When AgCu5P in P4/mmm is calculated with vdW-DF2, the electronic DOS in a window of about ±0.2 eV centered on the Fermi energy is 0.349 states/eV per atom. When VMo2C2 in R-3m is calculated with SCAN+rVV10, the electronic DOS in a window of about ±0.2 eV centered on the Fermi energy is 0.518 states/eV per atom. We ran LAK on Ni3Ga in Fm-3m and found that its electronic DOS in a window of about ±0.2 eV centered on the Fermi energy is 0.810 states/eV per atom and its ⟨vF⟩ is 2.944 10⁵ m/s. We ran r2SCAN on LuYAsSb in R3m and found that its electronic DOS in a window of about ±0.2 eV centered on the Fermi energy is 0.115 states/eV per atom, its isotropic shear modulus μ (Hill approximation) is 49.36 GPa, its VRH Young's modulus is 121.0 GPa, its elastic stiffness coefficient c11 is 133.1 GPa, its elastic stiffness coefficient c12 is 35.71 GPa and its elastic stiffness coefficient c13 is 49.78 GPa.